Si2H6 on fully dehydroxylated α-quartz SiO2(0001), closed by siloxane bridges, molecular adsorption, coverage 0.70 nm⁻²; HSE06-D3//r2SCAN+rVV10 (remark: not checked against measurements); adsorption energy (negative if bound): -0.35 eV